Calculated properties

crystal & symmetry & system & method & remark & result \\
\hline
BaMnP$_{2}$Se$_{8}$(10$\bar{1}$0) & P$\bar{3}$, trigonal & 10.5-Å-thick slab & PBEsol & - & surface energy 0.1 J/m² \\
AsMnSe(001) & P2$_{1}$/c, monoclinic & 5.3-Å-thick slab & PBEsol & - & net magnetic moment 0.5 μB per atom \\
Ag$_{3}$BaTe$_{3}$ & R$\bar{3}$, rhombohedral & - & r2SCAN & - & lattice constant a 7.999 Å; lattice constant c 24.24 Å \\
Sc6Te3SeS2 & C2/m & - & PET-OMat-S (machine-learned potential) & - & volume 22 Å³ per atom \\
Ge$_{6}$Mo$_{5}$W$_{5}$ & P1, triclinic & neutral Ge vacancy (VGe) (next to 5 Mo and 5 W), 32-atom host supercell, chemical potentials taken from the elemental phases & r2SCAN+SOC & doubtful: it includes the strain energy of another functional's geometry & formation energy 1.8 eV \\
Al$_{3}$AsGa$_{2}$P$_{4}$(010) & Imm2, orthorhombic & 7.8-Å-thick slab & rSCAN & - & ionization potential 5.8 eV \\
MoN$_{2}$Zr & P$\bar{6}$m2, hexagonal & - & rMS-RPBEl & - & density of states within about 0.4 eV of the Fermi level 0.392 states/eV per atom \\
NiCu4Al2 & Cm & (010) surface, 8.9 Å film & LDA & - & density of states within about 0.2 eV of the Fermi level 0.353 states/eV per atom \\